{"compound": "Y3Ta7O22", "space_group": "P321", "method": "HSE06", "net magnetic moment [μB per atom]": 0.00}
{"compound": "Hf1 Po2", "space_group": "P6₃mc", "method": "r2SCAN+D4", "density [g/cm³]": 9.66, "energy above competing phases [meV/atom]": -130, "states at Fermi level [per eV per atom]": 0.29}
{"compound": "SrAlSi5O2N7", "space_group": "P1", "method": "r²SCAN", "bulk modulus [GPa]": 152}
{"compound": "magnesium tin oxide Mg₆Sn₇O₂₀", "space_group": "P-1", "method": "r²SCAN", "density [g/cm³]": 5.71, "energy above competing phases [meV/atom]": 35, "cohesive energy [eV/atom]": 4.97}